DFT results

[DFT-r2SCAN] nickel monoselenide (NiSe) (F-43m): computed VBM–CBM gap = 0.0 eV
[HSE06 with spin-orbit coupling] indium bismuth selenide In3BiSe (P21/m): computed VBM–CBM gap = 0.0 eV
[DD-RSH-CAM with spin-orbit coupling] Li3Ag2Sc3In2O10 (P-3m1): computed VBM–CBM gap = 4.6 eV
[r2SCAN+rVV10] Ag4PbMg13In2Te20 (I-4): computed VBM–CBM gap = 0.6 eV
[HSEsol] ringwoodite (dimagnesium silicate): computed VBM–CBM gap = 7.1 eV [measured: Mg2SiO4 (forsterite, olivine, Pnma): band gap = 8.8 eV (approximate)]
[HSE06+D3] AgCu2AsS4 (I-4): computed VBM–CBM gap = 1.3 eV
[DFT-r2SCAN] Fe4GaBi intermetallic (P-62m): computed VBM–CBM gap = 0.0 eV
[DFT-HSE06] nitratine (NaNO3) (R-3c): computed VBM–CBM gap = 5.2 eV